{"formula": "Br atom elimination from IrO₂Br upon gas-phase electron capture to leave the IrO₂⁻ anion", "xc": "r2SCAN-D4//ωB97X-D3(BJ)", "remark": "not checked against measurements", "thermochemical threshold at 0 K [eV]": -0.17}
{"formula": "the gas-phase dissociative electron attachment e⁻ + ZnHF → ZnF + H⁻", "xc": "CCSD(T)//ωB97X-D3(BJ)", "remark": "not checked against measurements", "thermochemical threshold at 0 K [eV]": 2.76}
{"formula": "gas-phase dissociative electron attachment e⁻ + W(CO)4(CNMe) → W(CO)4⁻ + CNMe", "case": "CNMe: methyl isocyanide", "xc": "ωB97M-V//ωB97X-D3(BJ)", "remark": "not checked against measurements", "thermochemical threshold at 0 K [eV]": 0.20}
{"formula": "gas-phase dissociative electron attachment e⁻ + Ti(OtBu)2 → Ti(OtBu)⁻ + OtBu", "xc": "ωB97M-V//ωB97X-D3(BJ)", "remark": "not checked against measurements", "thermochemical threshold at 0 K [eV]": 4.21}
{"formula": "gas-phase dissociative ionization e⁻ + Si(vinyl)F3 → Si(vinyl)F2⁺ + F + 2 e⁻", "xc": "ωB97M-V//ωB97X-D3(BJ)", "remark": "not checked against measurements", "thermochemical threshold at 0 K [eV]": 14.36}
{"formula": "gas-phase dissociative electron attachment e⁻ + Sb(vinyl)Cl2 → Sb(vinyl)Cl⁻ + Cl", "xc": "PBE0-D3(BJ)//ωB97X-D3(BJ)", "remark": "not checked against measurements", "thermochemical threshold at 0 K [eV]": 1.77}
{"formula": "the gas-phase dissociative electron attachment e⁻ + GaMe2(OSiH3) → GaMe(OSiH3) + CH3⁻", "xc": "r2SCAN-D4//ωB97X-D3(BJ)", "remark": "not checked against measurements", "thermochemical threshold at 0 K [eV]": 3.06}
{"formula": "dissociative ionization of gaseous SiH(NH₂)₃ by electron impact to give SiH(NH₂)₂ + NH₂⁺ + 2 e⁻", "xc": "CCSD(T)//ωB97X-D3(BJ)", "remark": "not checked against measurements", "thermochemical threshold at 0 K [eV]": 15.88}
{"formula": "dissociation of an isolated TaF₃(OH) molecule into TaF₂(OH) and F⁻ upon capture of a free electron", "xc": "r2SCAN-D4//ωB97X-D3(BJ)", "remark": "not checked against measurements", "thermochemical threshold at 0 K [eV]": 2.75}
{"formula": "dissociation of an isolated ZnHBr molecule into ZnH and Br⁻ upon capture of a free electron", "xc": "r2SCAN-D4//ωB97X-D3(BJ)", "remark": "not checked against measurements", "thermochemical threshold at 0 K [eV]": 0.74}
{"formula": "gas-phase dissociative electron attachment e⁻ + TiCl(OMe)2 → Ti(OMe)2 + Cl⁻", "xc": "B2GP-PLYP-D3(BJ)//ωB97X-D3(BJ)", "remark": "not checked against measurements", "thermochemical threshold at 0 K [eV]": 1.39}
{"formula": "the gas-phase dissociative electron attachment e⁻ + Ti(NHMe)(OMe)3 → Ti(OMe)3 + NHMe⁻", "xc": "ωB97M-V//ωB97X-D3(BJ)", "remark": "not checked against measurements", "thermochemical threshold at 0 K [eV]": 2.64}
{"formula": "gas-phase ion-pair formation e⁻ + SiHEt3 → SiHEt2⁺ + C2H5⁻ + e⁻", "xc": "PBE0-D3(BJ)//ωB97X-D3(BJ)", "remark": "not checked against measurements", "thermochemical threshold at 0 K [eV]": 10.44}
{"formula": "the gas-phase dissociative electron attachment e⁻ + InH3(NHMe2) → InH2(NHMe2)⁻ (as loosely held pieces) + H", "xc": "PBE0-D3(BJ)//ωB97X-D3(BJ)", "remark": "not checked against measurements", "thermochemical threshold at 0 K [eV]": 2.14}
{"formula": "gas-phase dissociative ionization e⁻ + ZnEt(OMe) → ZnEt + OCH3⁺ (rearranged) + 2 e⁻", "xc": "r2SCAN-D4//ωB97X-D3(BJ)", "remark": "not checked against measurements", "thermochemical threshold at 0 K [eV]": 10.88}
{"formula": "dissociative ionization of gaseous AlH(SiH₃) into Al(SiH₃) + H⁺ + 2 e⁻ by electron impact", "xc": "ωB97M-V//ωB97X-D3(BJ)", "remark": "not checked against measurements", "thermochemical threshold at 0 K [eV]": 15.49}